Computed values

We ran PBEsol on NaLiSnTeO6 (R3) and found that its onset of strong absorption (10 per μm) is 3.729 eV, its reflectance at 589 nm is 11.21 %, its refractive index at 589 nm is 2.006, its extinction coefficient at 589 nm is 0.000, its refractive index at 193 nm is 2.187 and its extinction coefficient at 193 nm is 0.522.

When alpha-PbO2-type SnO₂ (+1.2% strain applied along the [001] axis) is calculated with r2SCAN, the onset of strong absorption (10 per μm) is 4.050 eV, the reflectance at 589 nm is 13.11 %, the refractive index at 589 nm is 2.135, the extinction coefficient at 589 nm is 0.027, the refractive index at 193 nm is 2.261 and the extinction coefficient at 193 nm is 0.628. As measured, unstrained SnO2 (rutile, P42/mnm) has a refractive index of 2.006.

We ran r2SCANh on SrCa2MoN4 (Pmn21) and found that its onset of strong absorption (10 per μm) is 4.055 eV, its reflectance at 589 nm is 16.67 %, its refractive index at 589 nm is 2.380, its extinction coefficient at 589 nm is 0.000, its refractive index at 193 nm is 2.253 and its extinction coefficient at 193 nm is 1.134.

When ordered Mg₂Zn₀.₅Hg₀.₅As₂ (P3m1, no. 156) (uniaxial [0001] strain of -4.5%, laterally clamped) is calculated with TASK, the onset of strong absorption (10 per μm) is 2.293 eV, the reflectance at 589 nm is 32.77 %, the refractive index at 589 nm is 3.661, the extinction coefficient at 589 nm is 0.241, the refractive index at 193 nm is 1.753 and the extinction coefficient at 193 nm is 2.720.